Simulation summary

Sc4AlInSe2 in P2/m, No. 10 by SevenNet-l3i5 (machine-learned potential) → energy of mixing from Sc2InSe and Sc2AlSe in the R-3m structure -1.574 meV/atom